formula & space group & method & result \\
\hline
C7H7N5S & C2/c & r2SCAN+rVV10 & electron effective mass along a direction 2° from [001] 2.1 mₑ; effective mass of electrons at an angle of 2° to the normal of the (100) plane 7.4 mₑ; m$_{e}$*[010] 41 mₑ \\
C$_{24}$H$_{30}$Cl$_{2}$N$_{2}$O$_{6}$ & P$\bar{1}$ & r2SCAN+rVV10 & average volume per atom 9.3 Å3/atom \\